| Crystal | Symmetry | Theory | Remark | Incompressibility [GPa] |
|---|---|---|---|---|
| SnGe2S5Te | P1, no. 1 | rVV10 | - | 37 |
| NbZn2 | I4/mmm | PBEsol | - | 140 |
| stannite ZnAg2SiS4 | - | vdW-DF2 | - | 51 |
| PtBa | R-3m, no. 166 | HSE06 | - | 20 |
| YPd6Si | P4/mmm | MACE-MPA-0 (machine-learned potential) | - | 159 |
| NiAs-type IrSb | - | PET-OMAD-S (machine-learned potential) | - | 170 |
| In4AsBi3 | Pmm2, no. 25 | PBEsol | - | 39 |
| VZnBr4 | C2/m | rVV10 | not the ground state | 26 |
| Al3PtCu2 | Cmmm, no. 65 | PET-OMat-S (machine-learned potential) | - | 132 |
| YFI2 | P63/mmc | vdW-DF3-opt1 | - | 29 |
| SnPtTa6 | Pm-3, no. 200 | PBEsol | - | 216 |
| Zn5MgGeO8 | Immm, no. 71 | rigid-ion Morse (force field) | - | 160 |